Compound	Symmetry	System	Method	Remark	Surface energy [J/m²]
(1 1 0)-oriented NaTl-type AlLi surface	-	8.9 Å film	PBEsol	-	0.83
(1 1 0)-oriented zinc-blende GaN surface	-	9.5 Å film	SevenNet-0 (machine-learned potential)	-	1.58
(11-20)-oriented InTl surface	R-3m	8.7 Å film	PET-OMat-S (machine-learned potential)	-	0.29
(1 1 0)-oriented AlCoRhTi surface	P4mm	8.5 Å film	PBE	-	1.67
(11-20)-oriented AlN2Y surface	P3m1	3.4 Å film	PBEsol	-	0.99
(1 0 0)-oriented ordered InSb0.5As0.5 surface	P-4m2	20.4 Å film	r²SCAN+D3(BJ)	doubtful: it includes the strain energy of another functional's geometry	0.58
(11-20)-oriented Pb3SSe2 surface	P-3m1	4.3 Å film	MACE-MPA-0 (machine-learned potential)	-	0.17
Au3AgIn	P3m1	(11-20) surface, 4.6 Å film	PET-OMat-S (machine-learned potential)	-	0.63